The (112̄0) facet of NbP (niobium monophosphide) in P6̄m2 (11.6 Å thick) was studied in PET-MAD-S 1.6 (machine-learned potential), where its surface energy equals 2.50 J m⁻². The (110) surface of PdNiAu2 in P4/mmm (4.1 Å film) was studied in RPBE, where its vacuum work function equals 4.91 eV.